DFT results

electron-attachment-induced dissociation of gaseous CI into I⁻ and a neutral carbon atom | CCSD(T)//ωB97X-D3(BJ) (remark: not checked against measurements) | thermochemical onset at 0 K -0.30 eV